DFT results

substitutional P on Si site 1 (1 Ti, 1 Ge and 2 Si neighbors) in plane 1 of the amorphous Ti$_{0.50}$(Si,Ge)0.50/Si$_{0.5}$Ge$_{0.5}$ interface (sample 3) by HSE06 + SOC => segregation energy E$_{seg}$ from the bulk -1.47 eV, electron barrier height shift -0.075 eV
in-film In-on-Si substitution with 5 Ti and 3 Si neighbours at the a-Ti$_{0.50}$Si$_{0.50}$-on-Si contact (site 10, wide sample 6) by HSE06 (our DFT code, unrelaxed, spin orbit: False) => segregation energy E$_{seg}$ from the bulk -0.6 eV, electron barrier height shift 0.005 eV
Si$_{0.5}$Ge$_{0.5}$/amorphous Ti$_{0.33}$(Si,Ge)0.67 interface (sample 3) with Ga in place of Si at site 1 of layer 1 (neighboring atoms: 1 Ge and 3 Si) by r2SCAN (VASP, relaxed, k points: 4) => segregation energy E$_{seg}$ from the bulk -0.23 eV, electron barrier height shift 0.352 eV, ΔV (doped − undoped) 0.921 Å³
Sb_Si at the a-Ti$_{0.50}$(Si,Ge)0.50/Si$_{0.5}$Ge$_{0.5}$ interface (layer 1, site 5, neighbors: 4 Ti + 2 Si, wide sample 4) by HSE06 + SOC => segregation energy E$_{seg}$ from the bulk -0.75 eV, electron barrier height shift -0.007 eV